Computed values

Formula & Space group & Method & Calculated E$_g$ [eV] \\
\hline
orthorhombic ZnKAs & Pnma & HSE06+D3 & 1.34 \\